The reaction Ru(cymene)(chd·H)* + H2 → RuH(cymene)* + chd·H2 on methylated amorphous SiO2 (a model of SiOCH), with 2.8 Si-CH3 and 1.4 OH per nm², carrying the product of O-H* + Ru(cymene)(chd) → O-Ru(cymene)(chd·H)* (1.45 nm² surface unit cell) was studied in rev-vdW-DF2//r²SCAN+rVV10 (remark: not checked against measurements; one patch of a glass that a learned potential made; the slab may have a lower form), where its ΔE_rxn (separated reactants → adsorbed products) equals 0.05 eV, its reaction energy from the separated reactants to the separated products equals 0.42 eV and its product desorption energy equals 0.38 eV.
The reaction Ru(EtCp)* + H2 → RuH* + EtCpH on amorphous Al2O3 substrate (OH density 7.2/nm²) after the Ru(EtCp)2 precursor chemisorbs on O-H* and loses one ligand as EtCpH to leave O-Ru(EtCp)* (1.11 nm² surface unit cell) was studied in HSE06-D3(BJ)//r²SCAN+rVV10 (remark: not checked against measurements; its electronic state is in doubt; one patch of a glass that a learned potential made; the reference surface relaxed to a lower form; the slab has a lower form), where its reaction energy from the separated reactants to the separated products equals 3.77 eV and its product desorption energy equals 3.45 eV.
The reaction Si-N + H2O → Si-OH + H-N of one molecule with one Si-N bond in amorphous Si52N56H16 (a model of Si-rich SiN:H at 13 at.% H concentration) (mean value for 3 representative bonds) was studied in r²SCAN on r²SCAN+rVV10 geometries (remark: the same calculation in r2SCAN+rVV10 missed its lab check on reaction energies; the glass is a bond-switching model; many such bonds gave no path; at some sites the attacked bond doesn't fully break), where its product-state energy with the free molecule plus empty glass as the zero of energy (negative = more stable) equals 0.76 eV.
Within r²SCAN+rVV10//rev-vdW-DF2, the surface reaction CHNH_ads → CNH_ads + H_ads on IrAl(110), Al/Ir termination (remark: not checked against measurements) is found to have a ΔE of reaction with adsorbates at infinite separation of -0.20 eV.
Within rev-vdW-DF2//r²SCAN+rVV10, the reaction SiH4(g) → SiH3* + H* (dissociative adsorption) at the two atoms of one dimer (bare Ge and bare Ge) on otherwise chlorine-terminated Ge(001) 2x1 surface (surface cell area 2.56 nm²) (remark: not checked against measurements) is found to have an E_rxn (product vs. separated reactants) of -1.32 eV.
Within r²SCAN+rVV10, the reaction P (second layer) + Si (top layer) → P (top layer) + Si (second layer) (direct exchange between the top two layers; the two bonded atoms swap places directly, with no adatom or vacancy to help) on clean Si(001)-2×1 with −1.5% in-plane biaxial strain (surface cell area 2.29 nm²) (remark: not checked against measurements) is found to have an energy change of the reaction of -0.74 eV and a ΔE_r (product at best site found) of -0.80 eV.
The reaction O-H* + HfCp(NMe2)3 → O-Hf(NMe2)3* + CpH (HfCp(NMe2)3 = (cyclopentadienyl)tris(dimethylamido)hafnium) on amorphous HfO2 surface with an OH density of 6.7 nm⁻² (1.19 nm² surface unit cell) was studied in ωB97M-V//r²SCAN+rVV10 (remark: not checked against measurements; one patch of a glass that a learned potential made; other bonds change too), where its ΔE_rxn (separated reactants → adsorbed products) equals -0.84 eV, its reaction energy from the separated reactants to the separated products equals -0.30 eV and its product desorption energy equals 0.54 eV.
Within HSE06-D3(BJ)//r²SCAN+rVV10, the etch step (*Si)Si(OH)3 + H2O(g) → *SiH + Si(OH)4(g) (H2O breaking the last Si-Si back bond; once the site has reacted with 2 H2O) on (2×1) Si0.5Ge0.5(100) with one hydrogen atom chemisorbed on each atom of the surface dimers (reactant geometry at the Si center: r(Si-O) = 1.63, 1.64, 1.65 Å, r(Si-Si) = 2.36 Å, the 2.36 Å bond dissociates, in-plane cell area 1.22 nm²) (remark: not checked against measurements; may include the relief of strain in an etched pit; one random arrangement of the alloy) is found to have a reaction energy from separated reactants to separated products of -0.93 eV, a reaction energy from separated reactants to adsorbed products of -1.42 eV and a desorption energy of the gas-phase product of 0.49 eV.
Within rev-vdW-DF2//r²SCAN+rVV10, the reaction MoCl5 → MoCl4* + Cl* at a full inhibitor layer of ethanethiol (bound by EtSH → C2H5S* + ½ H2; 5.9 per nm²) on clean Mo(110) (1.54 nm² surface unit cell) (remark: not checked against measurements; the inhibitors move aside, over an unknown barrier) is found to have a ΔE_rxn (separated reactants → adsorbed products) of -1.41 eV.
The reaction BH3(g) + H* → BH2* + H2(g) (exchange with a surface group; the two bonds swap partners) at a surface Si atom on Si(001) surface with a 2×1 surface unit cell and H termination (surface cell area 2.36 nm²) was studied in ωB97M-V//r²SCAN+rVV10 (remark: not checked against measurements; other bonds change too), where its reaction energy from separated reactants to separated products equals 0.10 eV.
Within RPBE//rev-vdW-DF2, the dissociation of adsorbed Al(CH3CH(CH2)CH3)Cl into adsorbed AlCl and CH3CH(CH2)CH3 on Al-terminated Al3Ta(110) (remark: this method puts whole depositions too far uphill) is found to have a ΔE of reaction with adsorbates at infinite separation of 0.59 eV.
Within r²SCAN+rVV10//rev-vdW-DF2, decomposition of adsorbed CH3NH to adsorbed CH3 and adsorbed NH on the W(110) surface (remark: not checked against measurements) is found to have a ΔE of reaction with adsorbates at infinite separation of -1.68 eV.
Within r²SCAN+rVV10, the reaction [C2H5O]* + Hf(MeCp)2Me(OMe) → Me* + [C2H5O]Hf(MeCp)2(OMe) (Hf(MeCp)2Me(OMe) = methoxo(methyl)bis(methylcyclopentadienyl)hafnium) at a full inhibitor layer of ethanol (bound by EtOH → C2H5O* + ½ H2; 4.7 per nm²) on clean Cu(111) (1.48 nm² surface unit cell) (remark: not checked against measurements; the separated products may be too high) is found to have a reaction energy from the separated reactants to the separated products of -0.27 eV.
The reaction Si-O + H2O → Si-OH + H-O of one molecule with one Si-O bond in non-crystalline SiO2 with 1 mol of OH per 6 mol of Si (simulation cell Si36O75H6) (single 1.64 Å bond picked for low TS energy, attacked Si 4-fold coordinated by O, leaving O 2-fold coordinated by Si, bond angle at that O 120°) was studied in r²SCAN on r²SCAN+rVV10 geometries (remark: the same calculation in r2SCAN+rVV10 missed its lab check on reaction energies; the glass is a bond-switching model), where its product-state energy with the free molecule plus empty glass as the zero of energy (negative = more stable) equals -0.32 eV.
the loss of one H atom from adsorbed CH3C(CH)NC to the Ni(111) surface, leaving CH3C(C)NC* and H* was studied in rev-vdW-DF2 (remark: not checked against measurements), where its ΔE of reaction with adsorbates at infinite separation equals -0.27 eV.
Within RPBE//rev-vdW-DF2, the reaction Ru(cod)(CO)3* + O* → Ru(cyclo[CCH2CH2CHCHCH2CH2CH])(CO)3* + OH* on Ru(0001) (cod: 1,5-cyclooctadiene) (remark: this method puts whole depositions too far uphill; a ligand is bound by another atom than usual) is found to have a ΔE of reaction with adsorbates at infinite separation of 0.80 eV.
The reaction butanal → C4H7O* + H* (by C-H scission) on O-terminated TiN(111) with 1 ML O on the sites of the next N layer and H on 1/3 of the O atoms (0.93 nm² surface unit cell) was studied in rev-vdW-DF2//r²SCAN+rVV10 (remark: not checked against measurements), where its ΔE_rxn (separated reactants → adsorbed products) equals 1.91 eV.
the reaction MoONCl3* + H* → MoONCl2* + HCl* on Mo/N-terminated β-Mo2N(001) was studied in RPBE//rev-vdW-DF2 (remark: this method puts whole depositions too far uphill), where its ΔE of reaction with adsorbates at infinite separation equals 0.05 eV.
Within r²SCAN+rVV10//rev-vdW-DF2, the reaction COH* → OH* + C* on Rh(211) (remark: not checked against measurements; the slab's lower magnetic state isn't used) is found to have a ΔE of reaction with adsorbates at infinite separation of -0.74 eV.
Within optB88-vdW//r²SCAN+rVV10, the reaction BuSH → SBu* + H* (by S-H scission; BuSH = butanethiol) on clean Co(0001) (0.84 nm² surface unit cell) (remark: not checked against measurements) is found to have a ΔE_rxn (separated reactants → adsorbed products) of -2.39 eV.
the reaction CO* → C* + O* on Al/Ni-terminated NiAl(110) precovered with 8.5 CO per nm² (0.94 nm² surface supercell) was studied in rev-vdW-DF2 (remark: not checked against measurements; the surface itself rearranges), where its ΔE of reaction with adsorbates at infinite separation equals -0.08 eV.
Within rev-vdW-DF2 on r²SCAN+rVV10 geometries, the reaction Zr-O + H2O → Zr-OH + H-O of one molecule with one Zr-O bond in amorphous phase of Zr2Al2O7 (attack at Zr in 8-fold O coordination, breaking a typical 2.28 Å bond to O, which has 2 Al and 2 Zr nearest neighbors and bond angles of 99°, 102° and 135° with that bond) (remark: the same calculation in r2SCAN+rVV10 missed its lab check on reaction energies; a learned potential made the glass; other bonds change too; the search is unsure in glasses with a metal; the attacked bond doesn't fully break) is found to have a product-state energy with the free molecule plus empty glass as the zero of energy (negative = more stable) of 1.77 eV.
Within HSE06-D3(BJ)//r²SCAN+rVV10, the reaction CHO2* + H* → HCOOH at a full inhibitor layer of HCOOH (bound by HCOOH + NH2* → CHO2* + NH3; 4.3 per nm²) on amorphous Si3N4 with 4.3 NH2 and 4.3 NH per nm² (1.16 nm² cell) (remark: r2SCAN+rVV10 missed its lab check on layers' densities and losses; its edge-sharing tetrahedra may be unusually reactive; one patch of a glass that a learned potential made; the slab has a lower form) is found to have a reaction energy with products at infinite separation of 4.78 eV.
CH3CH2CH2(ads) → CH3CHCH2(ads) + H(ads) on Al-terminated Al3Ti(110) was studied in optB88-vdW//rev-vdW-DF2 (remark: not checked against measurements), where its ΔE of reaction with adsorbates at infinite separation equals 0.55 eV.